NiCoAlNb (Pmmm) by PBEsol → density ρ 7.674 g/cm3, average nearest-neighbor distance ⟨d_NN⟩ 2.534 Å, a 2.769 Å, lattice parameter b 4.245 Å, c lattice constant 4.373 Å, average nearest-neighbor distance at the 12-coordinate Al site 2.677 Å